Crystal  Space group  Case  Theory  Surface energy γ [J/m²]
rhombohedral SrCuBi  R3m  (11-20) surface, 4.6 Å slab  DFT-r2SCAN  0.58